Q: What does HSEsol give for a (100) slab of barium strontium cadmium arsenide BaSrCdAs₂ (space group Cmc2₁, no. 36) (4.5 Å thick)?
A: The VBM depth below vacuum is 2.92 eV.

Q: What does optB86b-vdW give for a slab cut parallel to the (010) plane of Mg₂BN₂Br (~10 Å thick, outermost B replaced by Ga)?
A: The VBM depth below vacuum is 5.14 eV.

Q: What does PBEsol give for AgYSrSSe₂(110) (space group Cmcm, no. 63) (7.8 Å thick)?
A: The VBM depth below vacuum is 5.06 eV.

Q: What does r2SCAN-L give for I(Br) in a sheet of NbS₂Br₂ (1/12 substitution)?
A: The VBM depth below vacuum is 5.69 eV.

Task: estimate the sX-LDA result for the (100) surface of BeCu2Br4 (space group I-42m) (14.0 Å film).
Answer: VBM depth below vacuum 7.70 eV

Q: What does HSE06 give for AlGa₃P₂Sb₂(112̄0) (space group P3m1, no. 156) (10.2 Å thick)?
A: The VBM depth below vacuum is 5.18 eV.

Task: estimate the PBEsol result for K2NiF4-type Ca₂SiO₄(100) (7.1 Å thick).
Answer: VBM depth below vacuum 4.15 eV

Q: What does PBEsol give for a slab cut parallel to the (001) plane of strontium sulfide SrS (~15 Å thick, outermost Sr replaced by Zn)?
A: The VBM depth below vacuum is 6.53 eV.

Q: What does HSE06 give for aragonite CaCO₃(001) (space group Pnma, no. 62) (7.9 Å thick)?
A: The VBM depth below vacuum is 6.20 eV.

Task: estimate the HSE06 result for thortveitite-type Mn₂As₂O₇(110) (10.4 Å thick) (remark: not the ground state).
Answer: VBM depth below vacuum 7.01 eV

Q: What does r2SCAN+rVV10 give for Zn₂OS(110) (space group I4̄2d, no. 122) (5.2 Å thick)?
A: The VBM depth below vacuum is 6.25 eV.

Q: What does MVS give for a (001) slab of cesium aluminum selenide CsAlSe₂ (space group C2/c, no. 15) (11.1 Å thick)?
A: The VBM depth below vacuum is 5.55 eV.

Task: estimate the WC result for Pb₃S₂I₂(001) (space group C2/m, no. 12) (16.2 Å thick).
Answer: VBM depth below vacuum 5.51 eV

Q: What does r2SCAN give for AlTlPo₂(100) (space group I4/mcm, no. 140) (8.6 Å thick)?
A: The VBM depth below vacuum is 5.39 eV.

Task: estimate the mTASK result for Re(Mn) in a sheet of magnesium manganese oxide MgMn₂O₈ (1/6 substitution) (remark: doubtful).
Answer: VBM depth below vacuum 8.97 eV

Task: estimate the r2SCAN result for AlBaGeF(101) (space group P4/nmm, no. 129) (7.7 Å thick).
Answer: VBM depth below vacuum 2.18 eV

Task: estimate the N12 result for a (112̄0) slab of mercury zinc selenide HgZn₃Se₄ (space group P3m1, no. 156) (10.1 Å thick).
Answer: VBM depth below vacuum 5.30 eV

Q: What does PBE0@PBE give for beta-cristobalite-type GeO₂(110) (space group I4̄2d, no. 122) (7.2 Å thick)?
A: The VBM depth below vacuum is 9.87 eV.

Q: What does r2SCAN give for CsHO(100) (space group Pnma, no. 62) (6.6 Å thick)?
A: The VBM depth below vacuum is 3.73 eV.

Q: What does r2SCAN give for the (10-10) surface of AcTlSe2 (space group R-3m) (13.0 Å film)?
A: The VBM depth below vacuum is 4.72 eV.

Q: What does HSE06 give for a (100) slab of cesium gallium phosphide CsGaP (space group Immm, no. 71) (7.7 Å thick)?
A: The VBM depth below vacuum is 3.88 eV.

Task: estimate the PBEsol+D3(BJ) result for alpha-AlCuBr₄(101) (10.0 Å thick).
Answer: VBM depth below vacuum 5.77 eV

Task: estimate the WC result for a (001) slab of lanthanum vanadium oxide LaVO₄ (space group I4₁/a, no. 88) (11.9 Å thick).
Answer: VBM depth below vacuum 6.61 eV

Q: What does HSEsol give for the (10-10) surface of SrSn2Se3 (space group P-3m1) (14.8 Å film)?
A: The VBM depth below vacuum is 4.98 eV.

Q: What does HISS give for the (101) surface of Y2Ti2O5S2 (space group I4/mmm) (7.4 Å film)?
A: The VBM depth below vacuum is 5.88 eV.

Q: What does r2SCAN+D4 give for Sr₂SiO₄(001) (space group Fddd, no. 70) (12.9 Å thick)?
A: The VBM depth below vacuum is 6.02 eV.

Task: estimate the r2SCAN result for the (100) surface of MgTiO3 (space group P-1) (5.0 Å film).
Answer: VBM depth below vacuum 6.07 eV

Task: estimate the rVV10 result for a two-dimensional structure of TiHf₂S₂Se₄ (space group C2/m, no. 12) (1 monolayer).
Answer: VBM depth below vacuum 5.67 eV

Q: What does HSE06 give for a (010) slab of magnesium zinc sulfide MgZnS₂ (space group Pnma, no. 62) (9.1 Å thick)?
A: The VBM depth below vacuum is 6.52 eV.

Task: estimate the HISS result for a (001) slab of calcium scandium copper selenide CaScCuSe₃ (space group P2₁/m, no. 11) (16.9 Å thick).
Answer: VBM depth below vacuum 5.77 eV

Task: estimate the HISS result for a (100) slab of francium silver gold chloride Fr₂AgAuCl₆ (space group I4/mmm, no. 139) (10.9 Å thick).
Answer: VBM depth below vacuum 7.43 eV

Q: What does HLE16 give for Cl(O) (site 1 of 3) in a sheet of SnI₂O₆F₂ (1/18 substitution) (remark: doubtful)?
A: The VBM depth below vacuum is 8.24 eV.